Computed values

Compound  Space group  Functional  Energy of formation [eV per atom]
intermetallic Nd<sub>4</sub>MgRu  F-43m  r2SCAN  -0.20
intermetallic Mn<sub>13</sub>Fe<sub>3</sub>  Amm2  r2SCAN  0.04
Sc4Cu3Zn  Pmmm  r2SCAN  -0.30
lanthanum iridium antimonide (LaIrSb)  P-62m  r2SCAN  -0.92
intermetallic WRh<sub>2</sub>Zn<sub>2</sub>  Cmmm  r2SCAN  -0.25
Ni12B5As  Immm  r2SCAN  -0.23
YPt2B  P6222  r2SCAN  -1.10
AuCs<sub>2</sub>ICl<sub>6</sub>  I4/mmm  r2SCAN+rVV10  -1.21
rubidium thallium iodide (RbTlI<sub>2</sub>)  P4/mmm  r2SCAN+rVV10  -1.21
ZrRh6Ge4  P-6m2  r2SCAN  -0.67
strontium gallium vanadium oxide (Sr<sub>2</sub>GaVO<sub>6</sub>)  Fm-3m  r2SCAN  -2.80
Rb4Pa3PuS12  Im-3m  r2SCAN+rVV10  -1.70
Ti<sub>3</sub>CSe<sub>3</sub>  P2<sub>1</sub>/m  r2SCAN  -1.23
cesium tin iodide (Cs<sub>2</sub>SnI<sub>4</sub>)  I4/mmm  r2SCAN+rVV10  -1.25
intermetallic NbNiCu  Immm  r2SCAN  -0.09
CaYAl3O7  Cmm2  r2SCAN  -3.43